Relaxed structures from a DFT study of an ordered monolayer of the carboxylic acid C12H22O2 (R-COOH → RCOO* + H*, R = undec-10-enyl, H* on a surface anion) on bare anatase TiO2(101)

They can include metastable forms, forms that only their symmetry keeps from distorting, and reference structures, such as a clean host or a free molecule. Many lattices were held, and may come from another functional. Learned potentials proposed many of the starting structures, and made any amorphous part.

A slab (12 C, 22 H, 34 O and 16 Ti atoms), relaxed in rev-vdW-DF2 with the first 12 atoms held:
84
Lattice="1.8875 5.1237 0 -7.5501 0 0 0 0 48" pbc="T T F"
O -3.777 1.525 1
O -0.002 1.525 1
O -5.664 3.627 1.66
O -1.889 3.627 1.66
Ti -3.776 3.12 1.878
Ti -0.001 3.12 1.878
Ti -3.777 0.345 2.408
Ti -0.002 0.345 2.408
O -3.777 5.083 2.402
O -0.002 5.083 2.402
O -3.776 2.171 3.378
O -0.001 2.171 3.378
O -5.665 5.034 4.49
O -1.891 5.038 4.477
Ti 0.003 1.644 5.335
Ti -3.783 1.666 5.313
O -5.664 2.071 5.404
O -1.889 2.076 5.387
O -3.779 3.569 5.981
O 0.001 3.568 5.995
Ti -5.667 3.945 6.092
Ti -1.885 3.93 6.055
O -3.766 0.64 6.881
O -0.006 0.634 6.9
O -1.906 3.553 8.023
O -5.652 3.56 8.069
Ti -3.791 0.26 8.783
Ti 0.014 0.212 8.868
O -5.661 0.641 8.931
O -1.888 0.617 8.941
O 0.002 2.123 9.521
O -3.779 2.101 9.563
Ti -1.879 2.472 9.611
Ti -5.664 2.507 9.706
O -1.906 4.312 10.379
O -5.619 4.323 10.468
O -5.747 2.116 11.624
O -1.842 2.157 11.58
Ti -1.905 4.035 12.246
Ti -5.647 3.934 12.496
O 0.014 4.426 12.451
O -3.752 4.235 12.613
O -3.795 0.81 12.743
Ti -1.962 1.102 13.151
O 0.007 0.65 13.322
Ti -5.685 1.163 13.281
O -5.832 2.85 13.997
O -1.583 2.929 13.962
H -0.647 3.007 14.254
O -2.622 0.597 15.021
O -4.892 0.53 15.063
C -3.745 0.22 15.525
H -3.303 3.166 15.928
H -0.833 3.942 16.713
C -1.795 4.476 16.756
H -5.67 2.722 16.918
C -2.978 3.513 16.923
H -4.587 4.95 17.144
H -2.609 2.618 17.456
H -3.611 0.037 17.625
C -4.172 4.082 17.689
C -5.263 3.03 17.901
H -0.375 2.146 18.078
H -4.809 2.121 18.345
H 0.694 4.413 18.395
H -3.829 4.461 18.673
C 1.155 3.499 18.813
C 0.086 2.429 19.045
H -2.516 1.434 19.419
H -6.977 1.509 19.419
H -1.527 3.754 19.646
H -5.968 3.803 19.79
C -0.999 2.861 20.032
C -2.014 1.762 20.349
H -1.48 0.873 20.736
H -3.645 3.062 20.98
H -0.519 3.184 20.976
H -5.857 2.095 21.449
C -3.074 2.2 21.37
C -5.346 1.174 21.744
C -4.013 1.095 21.752
H -5.975 0.332 22.045
H -3.539 0.154 22.063
H -2.548 2.555 22.279

A slab (12 C, 22 H, 34 O and 16 Ti atoms), relaxed in rev-vdW-DF2 with the first 12 atoms held:
84
Lattice="1.8875 5.1237 0 -7.5501 0 0 0 0 48" pbc="T T F"
O -3.777 1.525 1
O -0.002 1.525 1
O -5.664 3.627 1.66
O -1.889 3.627 1.66
Ti -3.776 3.12 1.878
Ti -0.001 3.12 1.878
Ti -3.777 0.345 2.408
Ti -0.002 0.345 2.408
O -3.777 5.083 2.402
O -0.002 5.083 2.402
O -3.776 2.171 3.378
O -0.001 2.171 3.378
O -5.669 5.034 4.485
O -1.886 5.037 4.479
Ti -3.779 1.651 5.323
Ti -0.003 1.656 5.323
O -5.667 2.072 5.396
O -1.889 2.073 5.393
O -3.78 3.57 5.975
O 0 3.565 5.998
Ti -5.662 3.936 6.078
Ti -1.891 3.933 6.076
O -3.78 0.639 6.89
O 0.001 0.633 6.891
O -1.918 3.551 8.022
O -5.64 3.564 8.069
Ti -3.783 0.233 8.826
Ti 0.002 0.253 8.817
O -1.893 0.62 8.928
O -5.664 0.655 8.943
O 0.002 2.134 9.489
O -3.784 2.096 9.603
Ti -1.893 2.486 9.644
Ti -5.666 2.503 9.685
O -1.913 4.295 10.384
O -5.636 4.358 10.451
O -1.769 2.122 11.568
O -5.79 2.185 11.653
Ti -1.84 3.958 12.34
Ti -5.697 4.062 12.358
O -3.772 4.376 12.507
O 0.013 4.376 12.479
O -3.761 0.81 12.749
Ti -5.571 1.075 13.184
O 0.001 0.666 13.341
Ti -1.897 1.223 13.256
O -1.878 2.927 13.908
O -5.649 2.897 14.015
H -5.242 3.174 14.856
O -4.921 0.5 15.067
O -2.647 0.541 15.06
C -3.773 0.155 15.527
H -3.353 3.073 15.941
H -0.904 3.782 16.612
C -1.83 4.366 16.729
C -3.037 3.445 16.931
H -5.748 2.667 17.006
H -4.629 4.913 17.136
H -2.686 2.554 17.483
H -1.68 5.012 17.617
C -4.215 4.053 17.693
C -5.311 3.019 17.963
H -0.423 2.158 18.185
H -4.856 2.121 18.428
H 0.655 4.424 18.424
H -3.852 4.455 18.661
C 1.117 3.523 18.869
C 0.049 2.462 19.14
H 0.539 1.551 19.533
H -2.561 1.497 19.55
H -1.552 3.807 19.729
H -5.995 3.855 19.832
C -1.026 2.918 20.127
C -2.043 1.831 20.47
H -1.511 0.941 20.858
H -3.651 3.152 21.114
H -0.537 3.257 21.062
C -3.086 2.285 21.502
H -5.869 2.199 21.579
C -4.031 1.192 21.899
C -5.364 1.279 21.887
H -3.562 0.253 22.223
H -5.998 0.445 22.197
H -2.544 2.64 22.402

A slab (12 C, 22 H, 34 O and 16 Ti atoms), relaxed in rev-vdW-DF2 with the first 12 atoms held:
84
Lattice="1.8875 5.1237 0 -7.5501 0 0 0 0 48" pbc="T T F"
O -3.777 1.525 1
O -0.002 1.525 1
O -5.664 3.627 1.66
O -1.889 3.627 1.66
Ti -3.776 3.12 1.878
Ti -0.001 3.12 1.878
Ti -3.777 0.345 2.408
Ti -0.002 0.345 2.408
O -3.777 5.083 2.402
O -0.002 5.083 2.402
O -3.776 2.171 3.378
O -0.001 2.171 3.378
O -5.661 5.036 4.48
O -1.893 5.033 4.484
Ti -3.778 1.656 5.321
Ti -0.004 1.65 5.324
O -5.664 2.072 5.393
O -1.891 2.071 5.397
O -3.775 3.564 5.998
O -0.005 3.569 5.975
Ti -5.666 3.933 6.075
Ti -1.887 3.936 6.075
O -3.778 0.633 6.888
O -0.005 0.638 6.891
O -5.69 3.55 8.025
O -1.862 3.566 8.066
Ti -0.008 0.231 8.827
Ti -3.774 0.254 8.815
O -5.669 0.619 8.929
O -1.89 0.658 8.937
O -3.774 2.135 9.489
O -0.008 2.094 9.605
Ti -5.669 2.486 9.646
Ti -1.891 2.504 9.68
O -5.701 4.292 10.388
O -1.866 4.361 10.447
O -5.538 2.12 11.575
O -2.007 2.189 11.645
Ti -5.625 3.954 12.344
Ti -1.929 4.073 12.355
O -3.774 4.37 12.477
O -0.003 4.383 12.51
O 0.017 0.806 12.749
Ti -1.797 1.089 13.176
O -3.783 0.669 13.338
Ti -5.68 1.217 13.26
O -5.691 2.915 13.918
O -1.913 2.91 14.001
H -1.553 3.18 14.865
O -1.13 0.593 15.036
O -6.416 0.462 15.099
C -0.024 0.156 15.531
H 0.217 3.078 15.952
H -5.023 3.603 16.662
C -5.817 4.364 16.735
H -0.41 4.547 16.728
C 0.338 3.741 16.829
H -1.629 1.891 17.212
H -5.595 4.973 17.634
H -2.073 3.406 18
C -1.433 2.508 18.11
C 0.033 2.957 18.104
H 0.704 2.08 18.188
H -3.519 0.718 18.367
H 0.23 3.589 18.992
H -3.972 2.242 19.132
C -3.355 1.333 19.275
C -1.88 1.734 19.349
H -1.256 0.828 19.477
H -3.57 4.647 19.493
H -5.96 1.029 20.275
H -1.707 2.346 20.256
C -5.315 0.139 20.402
C -3.851 0.565 20.5
H -5.487 3.332 20.604
H -1.333 4.791 20.643
H -3.709 1.183 21.408
C -5.3 3.954 21.49
C -3.902 4.473 21.632
H -3.211 3.619 21.78
H 0.244 3.784 22.164
C 1.242 4.196 22.332
H -3.823 5.105 22.535
H 1.379 4.812 23.225

A slab (12 C, 22 H, 34 O and 16 Ti atoms), relaxed in rev-vdW-DF2 with the first 12 atoms held:
84
Lattice="1.8875 5.1237 0 -7.5501 0 0 0 0 48" pbc="T T F"
O -3.777 1.525 1
O -0.002 1.525 1
O -5.664 3.627 1.66
O -1.889 3.627 1.66
Ti -3.776 3.12 1.878
Ti -0.001 3.12 1.878
Ti -3.777 0.345 2.408
Ti -0.002 0.345 2.408
O -3.777 5.083 2.402
O -0.002 5.083 2.402
O -3.776 2.171 3.378
O -0.001 2.171 3.378
O -5.663 5.037 4.47
O -1.891 5.032 4.486
Ti -3.777 1.643 5.325
Ti -0.003 1.665 5.334
O -5.661 2.068 5.393
O -1.892 2.069 5.396
O -3.776 3.569 5.984
O -0.002 3.565 5.976
Ti -5.66 3.948 6.034
Ti -1.893 3.93 6.085
O -3.766 0.624 6.897
O -0.011 0.629 6.885
O -5.672 3.546 8.006
O -1.884 3.534 8.057
Ti -3.775 0.192 8.826
Ti -0.004 0.227 8.848
O -5.661 0.605 8.914
O -1.893 0.601 8.959
O -3.773 2.099 9.512
O -0.005 2.089 9.537
Ti -5.656 2.497 9.553
Ti -1.9 2.453 9.704
O -5.663 4.275 10.406
O -1.884 4.285 10.447
O -5.635 2.065 11.501
O -1.919 2.074 11.65
Ti -5.65 3.925 12.418
Ti -1.895 3.924 12.371
O -3.769 4.281 12.455
O -0.004 4.335 12.482
Ti -5.657 1.15 13.032
O 0.035 0.641 13.158
O -3.804 0.618 13.25
Ti -1.894 1.032 13.326
O -5.677 2.77 13.889
O -1.866 2.837 14.012
H -1.394 3.196 14.911
O -1.763 0.352 15.148
H -6.555 0.461 15.67
C 0.261 4.443 15.923
O -0.613 3.541 16.019
H -5.586 3.352 16.38
C -6.879 0.283 16.714
H -4.178 1.207 16.722
C 1.516 4.295 16.743
H 0.235 1.238 17.056
H -3.332 4.091 17.159
C -3.789 5.009 17.576
C -4.6 0.96 17.718
H -1.895 1.785 17.849
H 1.198 4.087 17.78
H -5.054 1.891 18.107
H -1.151 4.705 18.308
H -4.153 4.734 18.586
C -3.474 0.534 18.662
C -2.378 1.588 18.826
H -2.841 2.545 19.129
H 0.237 2.537 19.169
H -0.812 0.266 19.552
H -3.913 0.308 19.655
C -1.321 1.199 19.861
C -0.28 2.288 20.115
H -0.793 3.213 20.438
H -6.212 1.015 20.83
H -1.825 0.957 20.819
C -6.789 1.892 21.174
H -4.005 2.035 21.205
C -5.858 3.013 21.527
C -4.524 2.951 21.498
H -3.902 3.806 21.777
H 1.21 3.951 21.833
H 0.218 1.575 22.087
